Q: What does r2SCAN give for ordered LiGa$_{0.5}$Al$_{0.5}$O$_{2}$ (C2/m) (+2% (001) biaxial strain)?
A: The atomic volume is 8.6 Å³ per atom.